crystal	space group	case	functional	energy relative to the unstrained cell [meV/atom]	uniaxial stress, positive in tension [GPa]
SbSO	I4/mmm	+2% uniaxial strain along [110]	HSE06	4.251	3.874